DFT-r2SCAN run on O_i in a-In-Ga-Zn-O (In:Ga:Zn = 3:1:2), at a site where it rests at charge 0 as a peroxide ion, with O bonded to Ga at 1.86 Å, In at 2.27 Å, and O bonded to Zn at 2.02 Å, In at 2.32 Å, Fermi level at the conduction band minimum, against ½O2 (remark: a learned potential made the glass; not checked against measurements, and a related check on crystals missed; a single hole may be bound too weakly; one site in one model) finished: formation energy in charge state -1 = 0.29 eV